- ordered Na2AuSb0.5As0.5 (space group Amm2, no. 38), -1.5% biaxial strain in the (100) plane: PET-OMAD-S (machine-learned potential) cell volume per atom 23.2 A^3/atom